{"formula": "GeSiO4", "sg": "P2/c", "case": "(001) surface, 9.3 Å film", "xc": "RPBE", "electron affinity [eV]": 4.13}
{"formula": "WMoS3Se", "sg": "Cm", "case": "sheet, 1 layer", "xc": "r²SCAN+D3(BJ)", "remark": "doubtful", "electron affinity [eV]": 4.24}